Calculated properties

Mg-doped monoclinic Hf0.75Zr0.25O2 (P21/c) with Mg on 3.12% of cation sites and charge-compensating vacancies on 1.56% of O sites, no applied stress, one SQS realization with cell contents Hf23Zr8MgO63
functional: r2SCAN
remark: not checked against measurements
min(a_pc, b_pc, c_pc): 5.129 Å
intermediate-length cell edge in the pseudocubic setting: 5.179 Å
maximum pseudocubic lattice parameter: 5.304 Å

InP, P-site N complexed with In-site Si, charge +1, C3v symmetry, atom: the defect's Si, with 1 N and 3 P as neighbours
functional: r2SCAN
maximum eigenvalue of the atom's 3×3 on-site Hessian block (all other atoms frozen): 17.9 eV/Å²
self-force constant along the middle principal axis with the rest of the lattice frozen: 11.0 eV/Å²
smallest eigenvalue of the on-site force-constant matrix with all other atoms held fixed: 11.0 eV/Å²

amorphous SiO2 with a surface OH density of 4.1 nm⁻², band of the rock of CH3 bonded to C (mixed with the rock of CH3 bonded to N; the lower in wavenumber of 2 such; one mode per cell) at the reacting site after the step O-H* + (O)2Hf(NEtMe)2* → (O)3Hf(NEtMe)* + HNEtMe (earlier: Hf(NEtMe)4 binds at O-H and loses NEtMe as HNEtMe, then the grafted group loses NEtMe as HNEtMe to another O-H), cell area 1.5 nm²
functional: rev-vdW-DF2
remark: not checked against measurements; one small patch, and a learned potential made the glass; the product may have lower forms
IR band intensity per simulation cell (electric field along the surface normal): 1.9 km/mol

gallium zinc oxide (amorphous, 1 Ga per 5 Zn), O atom (bonded to 4 Zn; 3.96 Å from the defect) at an O vacancy holding one H (charge +1; as H on metal; the missing O was bonded to 4 Zn; nearest metals Zn at 1.6 Å, Zn at 2.0 Å, Zn at 2.1 Å, Zn at 2.9 Å and Zn at 3.5 Å)
functional: r2SCAN
remark: not checked against measurements; a learned potential made the glass; without the cell's charged background, about 0.2 eV higher per unit of positive charge; with the core hole its sign may differ
ΔE_B(O 1s, initial state) with respect to the pristine-film O average: -0.10 eV
O 1s binding energy shift in the initial-state approximation, relative to the same atom without the defect: -0.02 eV

amorphous In-Zn oxide (In:Zn = 1:2), Zn atom (neighbours O at 1.96, 1.96 and 2.03 Å; H at 1.62 Å; nearest metal In at 2.80 Å; 1.62 Å from the defect) at an O vacancy holding one H (charge -1; as H on metal; the missing O was bonded to 2 In and 2 Zn; nearest metals In at 1.9 Å, Zn at 2.1 Å, Zn at 2.1 Å, In at 2.2 Å and Zn at 3.5 Å)
functional: LAK on r2SCAN geometries
remark: such values missed their lab check; a learned potential made the glass; it may ionize in a larger cell; metals trap two of the electrons, and in HSE06 such forms are almost never as stable as charge +1; the sign means little, as η is near 1
⁶⁷Zn quadrupole coupling constant (C_Q): -17.7 MHz
quadrupole asymmetry parameter η: 1

cubic CoSi2 (space group Fm-3m), Sb diffusing by the vacancy mechanism, replacing silicon, with a silicon-site vacancy as its partner
functional: r2SCAN
net atomic charge of Sb from Bader analysis, lowest-energy state: 0.30 e
μ(Sb) in the lowest-energy state: 0 Bohr magnetons
ΔV_rel (ground state): 5.4 Å³
shortest Sb-Co distance in the lowest-energy state: 2.38 Å
shortest Sb-Si distance in the lowest-energy state: 2.75 Å

ligand-exchange pathway from HfCl4 + SiF4 to HfCl3F + SiClF3 in the gas phase
functional: transition-state theory with Eckart tunneling on PW6B95-D3(BJ)//ωB97X-D3(BJ)
remark: not checked against measurements; part of the path wasn't followed, so the barrier may be higher
common logarithm of the high-pressure limiting rate coefficient in cm³ molecule⁻¹ s⁻¹ at 100 °C: -23.0
common logarithm of the high-pressure limiting rate coefficient in cm³ molecule⁻¹ s⁻¹ at 200 °C: -21.1
common logarithm of the high-pressure limiting rate coefficient in cm³ molecule⁻¹ s⁻¹ at 300 °C: -19.8
common logarithm of the high-pressure limiting rate coefficient in cm³ molecule⁻¹ s⁻¹ at 400 °C: -18.9

W (space group Im-3m), ordered Ge-for-W substitution (1 per 16 W sites), charge-neutral W15Ge cell with Pm-3m symmetry, uniaxial tensile loading along [100], all other stress components relaxed to zero
functional: RPBE
tensile stress (true) at 1% extension: 3.22 GPa
tensile stress (true) at 2.5% extension: 7.65 GPa
tensile stress (true) at 5% extension: 13.7 GPa
tensile stress (true) at 7.5% extension: 18.2 GPa
tensile stress (true) at 10% extension: 20.4 GPa
tensile stress (true) at 12.5% extension: 21.6 GPa

Si-H bond cleavage in Si(SiH3)3-H (Si cluster model) by aqueous F⁻, 2 additional explicit water molecules, 1 M etchant, associative mechanism
functional: DLPNO-CCSD(T)/CBS//B3LYP-D4 plus ωB97M-V/SMD solvation
remark: this method missed its lab check
complexation free energy at 25 °C (reactant complex minus separated reactants): 32.1 kJ/mol
G(TS1) − G(separated reactants) for Si–F formation at 25 °C: 60.1 kJ/mol
ΔG(separated reactants → intermediate adduct) at 25 °C: 49.8 kJ/mol
Gibbs free energy ΔG at 25 °C of the second transition state, in which the Si–H bond breaks and hydrogen is transferred, referenced to infinitely separated reactants: 109.2 kJ/mol
Gibbs free energy of the product complex relative to the separated reactants at 25 °C: 4.2 kJ/mol

ZnO, Zn-site Cu complexed with O-site S, charge +2, spin 1/2, about C1 symmetry, nucleus: Zn with 4 O at 1.91 to 2.03 Å and 1 Cu at 2.59 Å, 2.59 Å from the atom with the most spin
functional: DD-PBE0 on HSE06 geometries
remark: the sign means little, as η is near 1
quadrupole coupling constant of ⁶⁷Zn: 15.8 MHz

MgO, Mg-site B complexed with Mg-site Na, charge -1, spin 1/2, about Cs symmetry, nucleus: O with 5 Mg at 1.96 to 2.05 Å, 2.76 Å from the atom with the most spin
functional: r2SCAN on HSE06 geometries
remark: in a test radical the isotropic part was over 25% off the all-electron value
isotropic ¹⁷O HFCC: -41.0 MHz
anisotropic part b of the ¹⁷O hyperfine interaction (A∥ = a_iso + 2b): -4.21 MHz

gallium zinc oxide (amorphous, 1 Ga per 2 Zn), O atom (bonded to 1 Ga and 2 Zn; 2.35 Å from the defect) at interstitial H (charge -1; as a hydroxyl; nearest metals Zn at 2.3 Å, Zn at 2.4 Å, Zn at 2.4 Å, Zn at 2.7 Å and Ga at 2.9 Å)
functional: r2SCAN
remark: such values missed their lab check; a learned potential made the glass; it may ionize in a larger cell; metals trap two of the electrons, and in HSE06 such forms are almost never as stable as charge +1; includes a lasting rearrangement of the glass
C_Q(¹⁷O): 5.29 MHz
quadrupole asymmetry parameter η: 0.32

monoclinic HfO2 (space group P21/c), Hf-site Sc complexed with Hf-site Zr, charge 0, spin 1/2, about C1 symmetry, nucleus: Sc with 7 O at 2.06 to 2.33 Å, part of the defect, 2.19 Å from the atom with the most spin
functional: r2SCAN on HSE06 geometries
remark: not checked against measurements
C_Q(⁴⁵Sc): -11.4 MHz

Ti at the coincidence interface between Ru(0001) and bilayer graphene, one solute in every 0.82 nm², 13:16 surface cells coincident, 13.9° twist, graphene lattice strained by -1% and -1%
functional: RPBE+D4
remark: the same calculation in r2SCAN missed its lab check; an idealized interface, with no sites tried inside the graphene; its dispersion energy is unsure; its electronic state is unsure
Rice-Wang strengthening energy per solute atom (negative if embrittling) with the solute on the graphene fracture surface: 5.22 eV

C (space group Fd-3m), Ru on C's site, charge +1, 1 unpaired electron, no free-carrier scattering
functional: r2SCAN + T-matrix and Boltzmann transport
remark: this method missed its lab check on dopants that give free carriers; leaves out scattering by the defect's spin or reorientation; rough, as its electronic state depends on the k-points; sensitive to a small gap between the defect's levels
concentration of defects at which the phonon thermal conductivity at 300 K falls by 10%: 1.2e+18 cm^-3
concentration of defects at which the phonon thermal conductivity at 300 K falls by 50%: 1.8e+19 cm^-3

cubic IrAl (space group Pm-3m), Fe diffusing by the vacancy mechanism, replacing iridium, with an iridium-site vacancy as its partner
functional: r2SCAN
net Bader charge of the Fe atom in the transition state: -1.36 e
magnetic moment of Fe at the transition state: 1.16 Bohr magnetons
relaxation volume at the saddle point: -1.3 Å³
shortest Fe–Al separation in the transition-state geometry: 2.24 Å
shortest Fe–Ir separation in the transition-state geometry: 2.91 Å

additional titanium atom in the amorphous AlN matrix, q = +1, ensemble mean over amorphous models, lowest-energy site in each
functional: r2SCAN
remark: this method missed its lab check; a learned potential made the glass; an electronic state is unsure
distance from Ti to its nearest neighbor: 1.92 Å

HfZrO4 (space group Pc), Ga on Hf's site next to W on Hf's site, polar orthorhombic phase, Hf and Zr in alternate (001) planes, charge +1
functional: r2SCAN
remark: such values missed their lab check
oxygen 1s initial-state chemical shift in binding energy, referenced to the perfect lattice, for the atom with the 2nd highest value among 3 distinct kinds lying 2.9 Å from the centre of the defect: 0.73 eV
initial-state O 1s BE shift vs. pristine bulk (one atom at 2.9 Å from the defect center, highest-valued of 3 distinct environments there): 0.86 eV
initial-state ΔE_B(O 1s), defective minus perfect crystal, for a single atom 3.3 Å from the defect centre (lower signed value of 2 site types there): 0.09 eV
initial-state chemical shift of the oxygen 1s binding energy, referenced to the perfect lattice, for the atom with the higher value of 2 distinct kinds lying 3.3 Å from the centre of the defect: 0.25 eV
initial-state O 1s core-level binding energy shift relative to the pristine crystal for an atom 3.4 Å from the defect center: 0.17 eV
initial-state O 1s core-level binding energy shift relative to the pristine crystal for an atom 3.6 Å from the defect center: 1.46 eV

thermal ALD of Mo5Si3 on Si-terminated Mo5Si3(110) from MoF5, then SiH4, doses: 10 Pa for 2 s then 100 Pa for 10 s, with 5 s purges
functional: a mean-field microkinetic model on optB88-vdW//rev-vdW-DF2 (worse than guessing on published processes)
remark: this model missed its lab check; growth from the precursor alone may be false; some by-products' volatility is assumed; saturation is unsure, as dense layers rebuild the surface; no growth of Mo5Si3; that may be false, as this functional puts deposition too far uphill
net Mo GPC at 100 °C: 0.00 atoms/nm²
net Si GPC at 100 °C: 0.00 atoms/nm²

Zr in place of one Al atom 5.4 Å below the Al-terminated Al3Ti(110) surface
functional: rev-vdW-DF2
remark: this method missed its lab check on pure metals
Zr_Al defect formation energy with chemical potentials from solid Zr and solid Al: 1.20 eV

non-crystalline In–Ga–Zn oxide with [In]:[Ga]:[Zn] = 3:2:1, O atom (of a hydroxyl; neighbours In at 2.12 Å (which has 6 O), In at 2.26 Å (6 O); H at 0.976 Å; 0.98 Å from the defect) at interstitial H (charge +1; as a hydroxyl; nearest metals Ga at 2.5 Å, In at 2.6 Å, In at 2.7 Å, In at 2.8 Å and In at 2.8 Å), convolved with a 1 eV broadening function, energies calibrated on the observed peak of ZnO
functional: LAK with a full core hole on r2SCAN geometries
remark: not checked against measurements; a learned potential made the glass
O K-edge σ_abs at peak 1 of 3: 1.26 Mb
O K-edge absorption cross section at the 2nd of 3 peaks: 0.96 Mb
maximum cross-section of the 3rd of 3 peaks in the O K-edge absorption spectrum: 0.39 Mb

aqueous cleavage of the Si-O bond of SiF-O at a corner of the cube Si8O12, whose other corners bear H (a cluster model of SiO2) by HF with H3O⁺, associative reaction path, 1 M etchant as a preformed complex, 3 added explicit waters
functional: r2SCAN-D4/SMD//B3LYP-D4
remark: this method missed its lab check
complexation free energy at 25 °C (reactant complex minus separated reactants): 32.5 kJ/mol
ΔG‡(TS1) vs. separated reactants (Si–F formation + H transfer, 25 °C): 75.3 kJ/mol
ΔG(separated reactants → intermediate adduct) at 25 °C: 65.2 kJ/mol
free-energy change from the separated reactants to the second transition state (Si–O bond scission accompanied by hydrogen transfer) at 25 °C: 63.6 kJ/mol
Gibbs free energy of the product complex relative to the separated reactants at 25 °C: 24.0 kJ/mol

amorphous In-Ga oxide (In:Ga = 3:1), In atom (with a share of the trapped electrons; neighbours O at 2.12, 2.18, 2.18, 2.30 and 2.45 Å; nearest metal Ga at 3.12 Å; 2.07 Å from the defect) at an O vacancy (charge 0; the missing O was bonded to 2 In and 1 Ga; nearest metals In at 1.9 Å, In at 2.1 Å, Ga at 2.1 Å, In at 3.4 Å and In at 3.5 Å)
functional: HSE06 on r2SCAN geometries
remark: such values missed their lab check, which had only other elements; a learned potential made the glass; it may ionize in a larger cell
¹¹⁵In nuclear quadrupole coupling constant (C_Q): -202 MHz
quadrupole asymmetry parameter η: 0.48

clean NiAl(110), Cl atom (bonded to W) of intact adsorbed WCl6, coverage 1.08 × 10¹⁴ cm⁻²
functional: RPBE ΔSCF on r2SCAN+rVV10 geometries
remark: not checked against measurements; partly dissociated, with a bond stretched by over 18%; may be in another magnetic state; at best metastable, as a reacted form is lower; a charge-transfer final state, so the main line may lie higher
BE(Cl 2p3/2) + Φ(adsorbate-free surface) − BE(Cl 2p3/2, Cl bonded to W in WCl6 gas): -3.40 eV

Si vacancy near the interface of pseudomorphic Ge on Si(001), site bonded to 2 Ge + 2 Si, 0.7 Å into Si from interface 1
functional: HISS
remark: one site in one model; one charge is only metastable; a nearby site is lower; a lower state of another sort isn't counted; the same calculation in HSE06 missed its lab check
defect level (0/-1) above E_V of germanium: -0.05 eV

non-crystalline In–Ga–Zn oxide with [In]:[Ga]:[Zn] = 1:3:6, Zn atom (with a share of the trapped electrons; neighbours O at 1.93, 2.04 and 2.06 Å; nearest metal Ga at 2.53 Å; 1.64 Å from the defect) at an O vacancy (charge 0; the missing O was bonded to 1 Ga and 3 Zn; nearest metals Ga at 1.6 Å, Zn at 1.6 Å, Zn at 2.1 Å, Zn at 2.4 Å and Ga at 3.4 Å)
functional: r2SCAN
remark: not checked against measurements; a learned potential made the glass; with the core hole its sign may differ
ΔE_B(Zn 1s, initial state) with respect to the pristine-film Zn average: 0.71 eV
Zn 1s binding energy shift in the initial-state approximation, relative to the same atom without the defect: 0.68 eV

GaAlSb2 (space group P-4m2), Na on Al's site, an ordered alloy, with the pure elements as reservoirs
functional: r2SCAN+rVV10 with HSE06 band edges
remark: not checked against measurements
formation energy with the Fermi level at midgap: 1.80 eV
defect charge state q (E_F at midgap): -2 e

beta-Si3N4, Si-site Mg complexed with Si on the N site, charge -2, spin 1/2, on the N site with 3 Si at a mean 1.74 Å, about Cs symmetry, nucleus: Si with 4 N at 1.69 to 1.74 Å, 4.14 Å from the atom with the most spin, mean of 2 alike
functional: HSE06
remark: the isotropic part lacks core polarization
Si-29 contact hyperfine constant: -22.6 MHz
anisotropic part b of the silicon-29 hyperfine interaction (where A∥ = a + 2b): -1.78 MHz

monoclinic ZrO2 (space group P21/c), Zr-site Sr complexed with Zr-site Ta, charge -2, spin 1/2, about C1 symmetry, nucleus: O with 1 Zr at 1.99 Å, 1 Ta at 2.00 Å and 1 Sr at 2.44 Å, 2.0 Å from the atom with the most spin
functional: HSE06
isotropic ¹⁷O HFCC: 6.45 MHz
anisotropic part b of the ¹⁷O hyperfine interaction (A∥ = a_iso + 2b): -2.23 MHz
spin-up minus spin-down electron count in the atom's Voronoi cell: 0.033 electrons
PAW-sphere s spin population of the atom: -0.001 electrons
spin-up minus spin-down p occupation in the atom's PAW sphere: -0.005 electrons

AlSb (F-43m) with O on 3.12% of the Sb sites (5.4×10²⁰ cm⁻³), periodic array of neutral dopants, at the undoped r2SCAN+rVV10 lattice, site symmetry 3m, no spin-orbit coupling
functional: r2SCAN
remark: not checked against measurements
majority-spin energy shift due to doping of the lowest-lying state of the split conduction band bottom: 0.006 eV
majority-spin spectral weight of the lowest CBM sublevel: 79 %
doping-induced shift of the second-lowest sublevel of the split conduction band edge (majority spin): 0.272 eV
share of spectral weight in the second-lowest sublevel of the split CBM, majority spin: 10 %

F-43m AlP containing 3.8×10²⁰ cm⁻³ of Sn_Al defects (1.56% of Al sites), non-SOC calculation, ordered array of neutral impurities, host at its undoped r2SCAN lattice constants
functional: TASK on r2SCAN geometries
remark: the same calculation in HSE06 missed its lab check
computed doped-minus-undoped band gap difference using the host-like band edges: -0.030 eV

ZrSiO4 (space group I41/amd), F on O's site next to a vacancy of O, charge 0, spin 1/2, about Cs symmetry, nucleus: Zr with 7 O at 2.10 to 2.29 Å, 3.01 Å from the atom with the most spin
functional: PBEsol on HSE06 geometries
remark: this charge is never the stable one
spin-up minus spin-down electron count in the atom's Voronoi cell: 0.081 electrons